DFT results

DFT-r2SCAN run on amorphous 2:1:1 indium-gallium-zinc oxide, O atom (neighbours Ga at 1.91 Å (which has 4 O), Zn at 1.99 Å (4 O), Zn at 2.06 Å (4 O), In at 2.27 Å (5 O); 2.94 Å from the defect) at an O vacancy with one H 2.0 Å away (charge 0; as H on metal; the missing O was bonded to 2 In and 2 Zn; the metals nearest to the vacant site are In at 2.1 Å, In at 2.2 Å, Zn at 2.2 Å, Zn at 2.4 Å and Zn at 3.4 Å) (remark: a learned potential made the glass; it may ionize in a larger cell; this form is never the stable one in HSE06) finished: integrated s spin density within the atom's PAW sphere = 0.008 electrons, spin-up minus spin-down p occupancy of the atom's PAW sphere = 0.042 electrons
LAK on r²SCAN geometries run on amorphous Ga2O3, H atom (neighbours Ga at 1.58 Å (which has 2 O); nearest O at 2.26 and 2.66 Å) at an O vacancy with one H 2.1 Å away (charge 0; as H on metal; the missing O was bonded to 2 Ga; the metals nearest to the vacant site are Ga at 1.2 Å, Ga at 2.2 Å, Ga at 3.2 Å, Ga at 3.5 Å and Ga at 3.5 Å) (remark: a learned potential made the glass; this form is never the stable one in HSE06) finished: integrated s spin density within the atom's PAW sphere = 0.075 electrons
HSE06 on r²SCAN geometries run on amorphous InGaO_x (In/Ga = 1/2), In atom (neighbours O at 2.09, 2.14, 2.14, 2.17 and 2.26 Å; nearest metal Ga at 3.07 Å; 6.3 Å from the defect) at an O vacancy holding one H (charge 0; as H on metal; the missing O was bonded to 2 In and 2 Ga; nearest metals Ga at 1.8 Å, In at 2.0 Å, In at 2.3 Å, Ga at 2.5 Å and Ga at 3.7 Å) (remark: a learned potential made the glass; it may ionize in a larger cell; this form is never the stable one in HSE06) finished: integrated s spin density within the atom's PAW sphere = 0.001 electrons, spin-up minus spin-down p occupancy of the atom's PAW sphere = 0.000 electrons, local d spin magnetization in the PAW sphere = 0.000 electrons
HSE06 on r²SCAN geometries run on amorphous InGaZnO4 with a low mass density of 5.24 g cm⁻³, H atom (neighbours Zn at 1.72 Å (which has 3 O), In at 1.91 Å (3 O); nearest O at 2.70 and 2.79 Å) at an O vacancy holding one H (charge 0; as H on metal; the missing O was bonded to 1 In, 1 Ga and 1 Zn; nearest metals In at 1.5 Å, Ga at 1.8 Å, Zn at 2.2 Å, Zn at 3.4 Å and Zn at 3.5 Å) (remark: a learned potential made the glass; this form is never the stable one in HSE06) finished: integrated s spin density within the atom's PAW sphere = 0.086 electrons
LAK on r²SCAN geometries run on amorphous InZnO_x (In/Zn = 2/1), O atom (neighbours In at 2.10 Å (which has 6 O), In at 2.11 Å (6 O), Zn at 2.14 Å (5 O), In at 2.18 Å (4 O); 2.85 Å from the defect) at an O vacancy holding one H (charge 0; as H on metal; the missing O was bonded to 2 In and 1 Zn; nearest metals In at 2.1 Å, In at 2.2 Å, Zn at 2.8 Å, In at 3.5 Å and Zn at 3.7 Å) (remark: a learned potential made the glass; it may ionize in a larger cell; this form is never the stable one in HSE06) finished: integrated s spin density within the atom's PAW sphere = 0.009 electrons, spin-up minus spin-down p occupancy of the atom's PAW sphere = 0.065 electrons
DFT-r2SCAN run on amorphous In-Ga-Zn oxide (In:Ga:Zn = 1:4:1), Ga atom (neighbours O at 1.81, 1.82, 1.89 and 1.90 Å; nearest metal In at 2.85 Å; 6.15 Å from the defect) at an O vacancy holding one H (charge 0; as H on metal; the missing O was bonded to 3 Ga; nearest metals Ga at 1.8 Å, Ga at 2.1 Å, Ga at 2.3 Å, Zn at 2.8 Å and Ga at 3.1 Å) (remark: a learned potential made the glass; this form is never the stable one in HSE06) finished: integrated s spin density within the atom's PAW sphere = 0.008 electrons, spin-up minus spin-down p occupancy of the atom's PAW sphere = 0.006 electrons, local d spin magnetization in the PAW sphere = 0.000 electrons
LAK on r²SCAN geometries run on amorphous In-Ga-Zn oxide (In:Ga:Zn = 3:1:1), O atom (neighbours In at 2.14 Å (which has 4 O), In at 2.21 Å (3 O), In at 2.23 Å (5 O), In at 2.28 Å (6 O); 3.11 Å from the defect) at an O vacancy with one H 2.2 Å away (charge 0; as H on metal; the missing O was bonded to 2 In and 1 Ga; the metals nearest to the vacant site are In at 1.7 Å, Ga at 1.9 Å, In at 2.9 Å, Zn at 3.2 Å and In at 3.4 Å) (remark: a learned potential made the glass; it may ionize in a larger cell; this form is never the stable one in HSE06) finished: integrated s spin density within the atom's PAW sphere = 0.004 electrons, spin-up minus spin-down p occupancy of the atom's PAW sphere = 0.024 electrons
DFT-r2SCAN run on amorphous In-Zn oxide (In:Zn = 1:1), In atom (neighbours O at 2.08, 2.09, 2.12 and 2.35 Å; H at 1.91 Å; nearest metal Zn at 3.03 Å; 1.91 Å from the defect) at an O vacancy holding one H (charge 0; as H on metal; the missing O was bonded to 1 In and 2 Zn; nearest metals Zn at 1.6 Å, In at 2.1 Å, Zn at 2.3 Å, In at 2.9 Å and Zn at 3.4 Å) (remark: a learned potential made the glass; this form is never the stable one in HSE06) finished: integrated s spin density within the atom's PAW sphere = 0.007 electrons, spin-up minus spin-down p occupancy of the atom's PAW sphere = 0.009 electrons, local d spin magnetization in the PAW sphere = 0.002 electrons
LAK on r²SCAN geometries run on amorphous Ga-Zn oxide (Ga:Zn = 1:2), H atom (neighbours Ga at 1.64 Å (which has 4 O), Zn at 1.73 Å (4 O); nearest O at 2.48 and 2.54 Å) at an O vacancy with one H 2.9 Å away (charge 0; as H on metal; the missing O was bonded to 1 Ga and 3 Zn; the metals nearest to the vacant site are Zn at 1.7 Å, Zn at 1.9 Å, Ga at 3.4 Å, Zn at 3.4 Å and Ga at 3.6 Å) (remark: a learned potential made the glass; this form is never the stable one in HSE06) finished: integrated s spin density within the atom's PAW sphere = 0.003 electrons
LAK on r²SCAN geometries run on amorphous 4:1:1 indium-gallium-zinc oxide, O atom (neighbours In at 2.04 Å (which has 5 O), In at 2.13 Å (5 O), In at 2.30 Å (6 O); 3.77 Å from the defect) at an O vacancy holding one H (charge 0; as H on metal; the missing O was bonded to 3 In; nearest metals Ga at 2.0 Å, In at 2.3 Å, In at 2.3 Å, In at 2.6 Å and In at 3.7 Å) (remark: a learned potential made the glass; the structure isn't a minimum in HSE06; it may ionize in a larger cell; this form is never the stable one in HSE06) finished: integrated s spin density within the atom's PAW sphere = 0.006 electrons, spin-up minus spin-down p occupancy of the atom's PAW sphere = 0.079 electrons
DFT-r2SCAN run on amorphous GaZnO_x (Ga/Zn = 1/5), O atom (neighbours Ga at 1.82 Å (which has 3 O), Zn at 1.92 Å (4 O), Zn at 1.96 Å (4 O); 3.21 Å from the defect) at an O vacancy holding one H (charge 0; as H on metal; the missing O was bonded to 1 Ga and 2 Zn; nearest metals Zn at 1.6 Å, Ga at 1.9 Å, Zn at 1.9 Å, Zn at 3.1 Å and Zn at 3.5 Å) (remark: a learned potential made the glass; it may ionize in a larger cell; this form is never the stable one in HSE06) finished: integrated s spin density within the atom's PAW sphere = 0.005 electrons, spin-up minus spin-down p occupancy of the atom's PAW sphere = 0.064 electrons
HSE06 on r²SCAN geometries run on amorphous 1:2:1 indium-gallium-zinc oxide, In atom (neighbours O at 2.09, 2.12, 2.13, 2.16 and 2.34 Å; nearest metal Ga at 3.06 Å; 4.86 Å from the defect) at an O vacancy holding one H (charge 0; as H on metal; the missing O was bonded to 1 In, 1 Ga and 1 Zn; nearest metals Zn at 1.7 Å, Ga at 2.0 Å, In at 2.6 Å, Ga at 3.1 Å and Ga at 3.3 Å) (remark: a learned potential made the glass; it may ionize in a larger cell; this form is never the stable one in HSE06) finished: integrated s spin density within the atom's PAW sphere = 0.008 electrons, spin-up minus spin-down p occupancy of the atom's PAW sphere = 0.001 electrons, local d spin magnetization in the PAW sphere = 0.000 electrons
LAK on r²SCAN geometries run on amorphous 2:3:1 indium-gallium-zinc oxide, O atom (neighbours Ga at 1.86 Å (which has 4 O), Ga at 1.91 Å (3 O), In at 2.13 Å (5 O); 2.89 Å from the defect) at an O vacancy holding one H (charge 0; as H on metal; the missing O was bonded to 1 In, 2 Ga and 1 Zn; nearest metals Ga at 1.8 Å, Ga at 2.2 Å, In at 2.4 Å, Zn at 2.9 Å and Ga at 3.6 Å) (remark: a learned potential made the glass; it may ionize in a larger cell; this form is never the stable one in HSE06) finished: integrated s spin density within the atom's PAW sphere = 0.007 electrons, spin-up minus spin-down p occupancy of the atom's PAW sphere = 0.056 electrons
HSE06 on r²SCAN geometries run on amorphous InZnO_x (In/Zn = 1/2), H atom (neighbours Zn at 1.65 Å (which has 4 O), In at 1.85 Å (4 O); nearest O at 2.57 and 2.69 Å) at an O vacancy with one H 2.4 Å away (charge 0; as H on metal; the missing O was bonded to 2 In and 1 Zn; the metals nearest to the vacant site are In at 1.8 Å, Zn at 1.8 Å, In at 2.4 Å, In at 3.1 Å and Zn at 3.7 Å) (remark: a learned potential made the glass; this form is never the stable one in HSE06) finished: integrated s spin density within the atom's PAW sphere = 0.004 electrons
HSE06 on r²SCAN geometries run on amorphous 5:1:6 indium-gallium-zinc oxide, Zn atom (neighbours O at 1.88, 1.94 and 1.96 Å; nearest metal Zn at 2.86 Å; 1.74 Å from the defect) at an O vacancy with one H 4.0 Å away (charge 0; as H on metal; the missing O was bonded to 4 Zn; the metals nearest to the vacant site are Zn at 1.7 Å, Zn at 1.9 Å, Zn at 2.0 Å, In at 2.5 Å and Zn at 3.2 Å) (remark: a learned potential made the glass; it may ionize in a larger cell; this form is never the stable one in HSE06) finished: integrated s spin density within the atom's PAW sphere = 0.032 electrons, spin-up minus spin-down p occupancy of the atom's PAW sphere = 0.037 electrons, local d spin magnetization in the PAW sphere = 0.010 electrons
HSE06 on r²SCAN geometries run on amorphous GaZnO_x (Ga/Zn = 2/1), H atom (neighbours Zn at 1.71 Å (which has 3 O), Ga at 1.84 Å (3 O); nearest O at 2.47 and 2.51 Å) at an O vacancy with one H 3.0 Å away (charge 0; as H on metal; the missing O was bonded to 2 Ga and 2 Zn; the metals nearest to the vacant site are Ga at 1.9 Å, Zn at 2.1 Å, Ga at 2.1 Å, Zn at 3.2 Å and Ga at 3.2 Å) (remark: a learned potential made the glass; this form is never the stable one in HSE06) finished: integrated s spin density within the atom's PAW sphere = 0.021 electrons
LAK on r²SCAN geometries run on amorphous GaZnO_x (Ga/Zn = 5/1), O atom (neighbours Ga at 1.83 Å (which has 4 O), Ga at 1.94 Å (4 O), Ga at 2.09 Å (5 O); 3.92 Å from the defect) at an O vacancy (charge +1; the missing O was bonded to 4 Ga; nearest metals Ga at 1.8 Å, Ga at 2.0 Å, Ga at 2.2 Å, Ga at 2.4 Å and Ga at 3.0 Å) (remark: a learned potential made the glass; this form is never the stable one in HSE06) finished: integrated s spin density within the atom's PAW sphere = 0.013 electrons, spin-up minus spin-down p occupancy of the atom's PAW sphere = 0.055 electrons
HSE06 on r²SCAN geometries run on amorphous 2:1:3 indium-gallium-zinc oxide, In atom (neighbours O at 2.10, 2.13, 2.15, 2.17 and 2.21 Å; nearest metal In at 3.20 Å; 4.49 Å from the defect) at an O vacancy with one H 2.9 Å away (charge 0; as H on metal; the missing O was bonded to 3 In; the metals nearest to the vacant site are In at 2.1 Å, In at 2.5 Å, In at 2.6 Å, Ga at 2.7 Å and Ga at 3.1 Å) (remark: a learned potential made the glass; the structure isn't a minimum in HSE06; it may ionize in a larger cell; this form is never the stable one in HSE06) finished: integrated s spin density within the atom's PAW sphere = 0.005 electrons, spin-up minus spin-down p occupancy of the atom's PAW sphere = 0.000 electrons, local d spin magnetization in the PAW sphere = 0.001 electrons
DFT-r2SCAN run on amorphous 1:1:2 indium-gallium-zinc oxide, In atom (neighbours O at 2.07, 2.15, 2.18, 2.22, 2.23 and 2.33 Å; nearest metal Zn at 2.99 Å; 4.77 Å from the defect) at an O vacancy holding one H (charge 0; as H on metal; the missing O was bonded to 2 In and 2 Zn; nearest metals In at 2.0 Å, Zn at 2.1 Å, In at 2.2 Å, Zn at 2.2 Å and Zn at 3.5 Å) (remark: a learned potential made the glass; this form is never the stable one in HSE06) finished: integrated s spin density within the atom's PAW sphere = 0.002 electrons, spin-up minus spin-down p occupancy of the atom's PAW sphere = 0.000 electrons, local d spin magnetization in the PAW sphere = 0.000 electrons
HSE06 on r²SCAN geometries run on amorphous 1:3:6 indium-gallium-zinc oxide, Zn atom (neighbours O at 1.91, 1.93, 2.07 and 2.11 Å; nearest metal Zn at 2.88 Å; 6.22 Å from the defect) at an O vacancy holding one H (charge 0; as H on metal; the missing O was bonded to 1 In, 1 Ga and 2 Zn; nearest metals Ga at 1.9 Å, Zn at 2.0 Å, Zn at 2.3 Å, In at 2.8 Å and Ga at 3.6 Å) (remark: a learned potential made the glass; it may ionize in a larger cell; this form is never the stable one in HSE06) finished: integrated s spin density within the atom's PAW sphere = 0.006 electrons, spin-up minus spin-down p occupancy of the atom's PAW sphere = 0.007 electrons, local d spin magnetization in the PAW sphere = 0.002 electrons
HSE06 on r²SCAN geometries run on amorphous 1:3:2 indium-gallium-zinc oxide, In atom (neighbours O at 2.07, 2.07, 2.16, 2.18 and 2.26 Å; nearest metal Ga at 2.89 Å; 5.34 Å from the defect) at an O vacancy holding one H (charge 0; as H on metal; the missing O was bonded to 2 Ga and 1 Zn; nearest metals Ga at 2.0 Å, Zn at 2.0 Å, Ga at 2.1 Å, Ga at 3.4 Å and Zn at 3.9 Å) (remark: a learned potential made the glass; this form is never the stable one in HSE06) finished: integrated s spin density within the atom's PAW sphere = 0.002 electrons, spin-up minus spin-down p occupancy of the atom's PAW sphere = 0.000 electrons, local d spin magnetization in the PAW sphere = 0.000 electrons
LAK on r²SCAN geometries run on amorphous In-Ga oxide (In:Ga = 3:1), O atom (neighbours In at 2.08 Å (which has 4 O), In at 2.09 Å (4 O), In at 2.18 Å (6 O); 2.89 Å from the defect) at an O vacancy with one H 3.4 Å away (charge 0; as H on metal; the missing O was bonded to 2 In and 1 Ga; the metals nearest to the vacant site are In at 2.0 Å, In at 2.1 Å, In at 3.4 Å, In at 3.5 Å and In at 3.7 Å) (remark: a learned potential made the glass; this form is never the stable one in HSE06) finished: integrated s spin density within the atom's PAW sphere = 0.011 electrons, spin-up minus spin-down p occupancy of the atom's PAW sphere = 0.131 electrons
HSE06 on r²SCAN geometries run on amorphous 1:1:4 indium-gallium-zinc oxide, O atom (neighbours Ga at 1.87 Å (which has 3 O), Zn at 1.95 Å (4 O), Zn at 1.95 Å (4 O); 3.22 Å from the defect) at an O vacancy with one H 2.5 Å away (charge 0; as H on metal; the missing O was bonded to 1 In, 1 Ga and 2 Zn; the metals nearest to the vacant site are Ga at 1.8 Å, Zn at 2.1 Å, In at 2.4 Å, Zn at 2.5 Å and Ga at 3.3 Å) (remark: a learned potential made the glass; this form is never the stable one in HSE06) finished: integrated s spin density within the atom's PAW sphere = 0.006 electrons, spin-up minus spin-down p occupancy of the atom's PAW sphere = 0.064 electrons
HSE06 on r²SCAN geometries run on amorphous 2:1:2 indium-gallium-zinc oxide, H atom (neighbours Ga at 1.61 Å (which has 3 O), Zn at 1.86 Å (3 O); nearest O at 2.65 and 2.72 Å) at an O vacancy holding one H (charge 0; as H on metal; the missing O was bonded to 2 Ga and 1 Zn; nearest metals Ga at 1.7 Å, Zn at 1.9 Å, Ga at 2.3 Å, Zn at 3.0 Å and In at 3.4 Å) (remark: a learned potential made the glass; it may ionize in a larger cell; this form is never the stable one in HSE06) finished: integrated s spin density within the atom's PAW sphere = 0.018 electrons
LAK on r²SCAN geometries run on amorphous InGaO_x (In/Ga = 1/5), O atom (neighbours Ga at 1.82 Å (which has 4 O), Ga at 1.85 Å (3 O), In at 2.35 Å (5 O); 3.48 Å from the defect) at an O vacancy with one H 3.1 Å away (charge 0; as a hydroxyl; the missing O was bonded to 1 In and 2 Ga; the metals nearest to the vacant site are Ga at 1.5 Å, Ga at 1.5 Å, Ga at 3.0 Å, In at 3.0 Å and In at 3.4 Å) (remark: a learned potential made the glass; this form is never the stable one in HSE06) finished: integrated s spin density within the atom's PAW sphere = 0.006 electrons, spin-up minus spin-down p occupancy of the atom's PAW sphere = 0.058 electrons
HSE06 on r²SCAN geometries run on amorphous InZnO_x (In/Zn = 1/3), Zn atom (neighbours O at 1.93 and 1.93 Å; H at 1.66 Å; nearest metal Zn at 2.58 Å; 1.64 Å from the defect) at an O vacancy holding one H (charge 0; as H on metal; the missing O was bonded to 1 In and 3 Zn; nearest metals Zn at 1.6 Å, In at 2.1 Å, Zn at 2.1 Å, Zn at 2.1 Å and Zn at 3.1 Å) (remark: a learned potential made the glass; it may ionize in a larger cell; this form is never the stable one in HSE06) finished: integrated s spin density within the atom's PAW sphere = 0.026 electrons, spin-up minus spin-down p occupancy of the atom's PAW sphere = 0.045 electrons, local d spin magnetization in the PAW sphere = 0.010 electrons